Simulation summary

| crystal | functional | result |
|---|---|---|
| homogeneous gas-phase protolytic reaction between Ta(CH3)2(OH)Cl2 and H2O producing Ta(CH3)(OH)2Cl2 and CH4 | ωB97X-D3(BJ) | length of the first reactant's tantalum–carbon bond undergoing reaction 2.15 Å; Mayer bond order (MBO) of the reactive Ta–C bond in the first reactant 1.09; q_Hirshfeld(Ta) in the first reactant 0.70 e; d(H–O) of the reacting bond in the second reactant 0.96 Å; Mayer bond order of the reacting H-O bond in the second reactant 1.00 |
| the gas-phase protolysis Ta(CH3)3Cl2 + HCl → Ta(CH3)2Cl3 + CH4 | ωB97X-D3(BJ) | length of the first reactant's tantalum–carbon bond undergoing reaction 2.14 Å; Mayer bond order (MBO) of the reactive Ta–C bond in the first reactant 1.10; q_Hirshfeld(Ta) in the first reactant 0.68 e; d(H–Cl) of the reacting bond in the second reactant 1.28 Å; Mayer bond order of the reacting H-Cl bond in the second reactant 0.99 |
| the gas-phase protolysis Ta(CH3)3Cl2 + N2H4 → Ta(NH2NH)(CH3)2Cl2 + CH4 | ωB97X-D3(BJ) | length of the first reactant's tantalum–carbon bond undergoing reaction 2.14 Å; Mayer bond order (MBO) of the reactive Ta–C bond in the first reactant 1.10; q_Hirshfeld(Ta) in the first reactant 0.68 e; d(H–N) of the reacting bond in the second reactant 1.02 Å; Mayer bond order of the reacting H-N bond in the second reactant 0.99 |